Calculated properties

crystal & symmetry & system & method & remark & result \\
\hline
Pd$_{5}$Ti$_{3}$ & No. 123 & +2.4% uniaxial strain along [100] & SOGGA & - & electronic DOS in a window of about ±0.2 eV centered on the Fermi energy 0.690 states/eV per atom; strain-induced change in total energy 1.004 meV/atom; stress along the uniaxial loading direction (positive for tension) 0.503 GPa \\
AlF$_{6}$Rb$_{2}$ & No. 164 & at 15 GPa & LDA & - & electronic DOS in a window of about ±0.2 eV centered on the Fermi energy 1.349 states/eV per atom \\
PPtRu & No. 216 & - & MGGAC & - & electronic DOS in a window of about ±0.2 eV centered on the Fermi energy 0.323 states/eV per atom; mean magnitude of the group velocity on the Fermi surface 8.859 10⁵ m/s \\
Co2PtPd & Pmmm & - & N12 & - & electronic DOS in a window of about ±0.2 eV centered on the Fermi energy 1.175 states/eV per atom; mean magnitude of the group velocity on the Fermi surface 3.042 10⁵ m/s; near-E$_{F}$ spin polarization -71.26 %; maximum site-projected spin moment 1.752 μB \\
Al$_{2}$CoRh & No. 225 & - & r2SCAN & - & electronic DOS in a window of about ±0.2 eV centered on the Fermi energy 0.338 states/eV per atom; mean magnitude of the group velocity on the Fermi surface 4.040 10⁵ m/s; G$_{Hill}$ 110.2 GPa; isotropic Young's modulus in the Voigt–Reuss–Hill (VRH) scheme 280.3 GPa; c$_{11}$ 315.6 GPa; c$_{12}$ 150.2 GPa \\
MoReTe$_{6}$Ti & No. 156 & - & r2SCAN-L & doubtful & electronic DOS in a window of about ±0.2 eV centered on the Fermi energy 0.399 states/eV per atom \\
Co$_{4}$FeGa$_{3}$ & No. 166 & -2% biaxial strain in the (0001) plane & r2SCAN & - & electronic DOS in a window of about ±0.2 eV centered on the Fermi energy 0.429 states/eV per atom; near-E$_{F}$ spin polarization 17.57 %; maximum site-projected spin moment 2.909 μB \\
Au$_{2}$CuNi$_{3}$Sn$_{2}$ & No. 6 & - & OFR2 & - & electronic DOS in a window of about ±0.2 eV centered on the Fermi energy 0.557 states/eV per atom \\
Pt3Pd5 & I-4m2 & - & BEEF-vdW & - & electronic DOS in a window of about ±0.2 eV centered on the Fermi energy 2.044 states/eV per atom \\
Ru3Co2 & I4/mmm & +2.4% uniaxial strain along [001], other dimensions held & LDA & - & electronic DOS in a window of about ±0.2 eV centered on the Fermi energy 1.298 states/eV per atom; near-E$_{F}$ spin polarization -8.15 %; maximum site-projected spin moment 1.038 μB; magnetocrystalline anisotropy per atom (positive favours an easy axis over an easy plane) -0.010 meV/atom; E$_{MCA}$/V (easy axis positive) -0.130 MJ/m³; orbital contribution to the magnetic moment of the most magnetic element 0.047 μB \\
Ta5CN4 & R-3m & at 6 GPa & HSE06 & - & electronic DOS in a window of about ±0.2 eV centered on the Fermi energy 0.318 states/eV per atom \\
cobalt(II) selenide & No. 131 & - & PBEsol & - & electronic DOS in a window of about ±0.2 eV centered on the Fermi energy 0.867 states/eV per atom; mean magnitude of the group velocity on the Fermi surface 2.798 10⁵ m/s \\
TiPSe & Immm & - & vdW-DF2 & - & electronic DOS in a window of about ±0.2 eV centered on the Fermi energy 0.158 states/eV per atom \\
AsC$_{2}$SeSn$_{4}$ & No. 187 & - & LDA & - & electronic DOS in a window of about ±0.2 eV centered on the Fermi energy 0.260 states/eV per atom \\
Br$_{6}$Cs$_{2}$Nb & No. 12 & - & PBEsol & - & electronic DOS in a window of about ±0.2 eV centered on the Fermi energy 1.090 states/eV per atom \\
Lu6In2O & Fm-3m & +2% biaxial strain in the (001) plane & PBEsol & - & electronic DOS in a window of about ±0.2 eV centered on the Fermi energy 0.876 states/eV per atom; strain-induced change in total energy 6.594 meV/atom; average in-plane normal stress (+ tensile, − compressive) 2.405 GPa \\
CCdMo$_{2}$ & No. 160 & - & r2SCAN & - & electronic DOS in a window of about ±0.2 eV centered on the Fermi energy 0.719 states/eV per atom; mean magnitude of the group velocity on the Fermi surface 3.485 10⁵ m/s \\
HfN$_{4}$Sc$_{3}$ & No. 65 & -3% uniaxial strain along [001] & LAK & - & electronic DOS in a window of about ±0.2 eV centered on the Fermi energy 0.134 states/eV per atom \\
Mo$_{2}$NbTe$_{6}$ & No. 12 & - & r2SCAN & - & electronic DOS in a window of about ±0.2 eV centered on the Fermi energy 0.304 states/eV per atom \\
PtRu & No. 123 & - & rSCAN & - & electronic DOS in a window of about ±0.2 eV centered on the Fermi energy 1.322 states/eV per atom; mean magnitude of the group velocity on the Fermi surface 4.923 10⁵ m/s \\
Al$_{3}$Co$_{4}$Si & No. 146 & +3.6% shear strain between [1-100] and [0001] & r2SCAN & - & electronic DOS in a window of about ±0.2 eV centered on the Fermi energy 0.751 states/eV per atom; strain-induced change in total energy 4.932 meV/atom; tangential stress 3.787 GPa \\
chromium phosphide & No. 109 & - & r2SCAN & - & electronic DOS in a window of about ±0.2 eV centered on the Fermi energy 0.894 states/eV per atom; mean magnitude of the group velocity on the Fermi surface 2.447 10⁵ m/s \\
L12 TiPd3 & Pm-3m & +2.4% biaxial strain in the (111) plane, other dimensions held & r2SCAN & doubtful: the average over energy may be far from the value at the Fermi level itself, and can even change the other way & electronic DOS in a window of about ±0.2 eV centered on the Fermi energy 0.589 states/eV per atom; mean magnitude of the group velocity on the Fermi surface 2.106 10⁵ m/s \\
Co$_{2}$Pt & No. 227 & spins up-up-down-down & r2SCAN & - & electronic DOS in a window of about ±0.2 eV centered on the Fermi energy 0.942 states/eV per atom; maximum site-projected spin moment 1.886 μB \\